{"compound": "Hf6BGe2", "space_group": "P31m", "system": "Ta substituting for Hf (14-fold site), 1 in 18", "method": "r²SCAN", "density of states within about 0.4 eV of the Fermi level [states/eV per atom]": 0.465}
{"compound": "WN", "space_group": "Cmcm", "method": "r²SCAN", "density of states within about 0.4 eV of the Fermi level [states/eV per atom]": 0.300}
{"compound": "Al₈C₂S₇O", "space_group": "Cm", "method": "AM05", "remark": "doubtful: it includes the strain energy of another functional's geometry", "energy of mixing from Al4CO4 and Al4CS4 in the Cmc21 structure [meV/atom]": 66.88}
{"compound": "NiAu4Cu3Sn4", "space_group": "Pmmm", "system": "neutral Sn-on-Cu antisite (site 3 of 3), 24-atom cell", "method": "GGA-PBEsol", "density of states within about 0.4 eV of the Fermi level [states/eV per atom]": 0.377}
{"compound": "Ti₅Al₂C₃ MAX phase", "system": "substitutional Ru on the Al site, 1/8 substitution", "method": "HSE", "density of states within about 0.4 eV of the Fermi level [states/eV per atom]": 0.344}
{"compound": "Ti₂NAs", "space_group": "R3m", "system": "(112̄0) slab, 4.7 Å thick", "method": "r2SCAN+D3(BJ)", "ionization potential [eV]": 4.17}
{"compound": "KScSeTe", "space_group": "R3m", "system": "(11-20) surface, 8.2 Å film", "method": "HSE", "surface energy [J/m²]": 0.40}
{"compound": "Zn₆SSe₅", "space_group": "Pmm2", "method": "GW (G0W0@r2SCAN)", "theoretical widest gap near the Fermi level [eV]": 2.612, "theoretical gap between filled and empty levels [eV]": 2.612}
{"compound": "KRbSn₂SO₂", "space_group": "C2/m", "method": "HSE", "energy of formation [eV per atom]": -1.20}
{"compound": "InAl₄PSb₄", "space_group": "I4̄", "system": "(100) slab, 14.4 Å thick", "method": "r²SCAN", "theoretical band gap [eV]": 0.66}
{"compound": "ZrTi₂VSi₈", "space_group": "Amm2", "system": "neutral missing Si atom (next to 4 Si, 2 Ti and 2 V), 36-atom host supercell", "method": "HISS", "density of states within about 0.4 eV of the Fermi level [states/eV per atom]": 0.195}
{"compound": "SnSi₃Ge₂C₂", "space_group": "Pm", "method": "PET-OMat-S (machine-learned potential)", "remark": "doubtful: the cell and its end members may not have kept one structure", "energy of mixing from SnSi5C2 and SnGe5C2 in the Pmm2 structure [meV/atom]": 30.59}
{"compound": "Y₅Ge₃", "space_group": "P6₃/mcm", "system": "substitutional Mg on the Ge site, 1/12 substitution", "method": "HSE", "substitution energy [eV]": 3.23}
{"compound": "B2 RuSi", "system": "substitutional Zn on the Ru site, 1/16 substitution", "method": "LDA", "remark": "doubtful: it includes the strain energy of another functional's geometry", "substitution energy [eV]": 3.17}
{"compound": "VCr8", "space_group": "I4/mmm", "system": "(110) surface, 12.0 Å film", "method": "rMS-RPBEl", "density of states within about 0.2 eV of the Fermi level [states/eV per atom]": 0.744}
{"compound": "YNi2Sb2", "system": "(100) film, about 9 Å thick (on the ordered crystal's own axes), with Fe for the outermost Ni", "method": "r²SCAN", "density of states within about 0.2 eV of the Fermi level [states/eV per atom]": 0.552, "spin polarisation near the Fermi level [%]": -12.00, "largest spin moment on one atom [μB]": 2.763}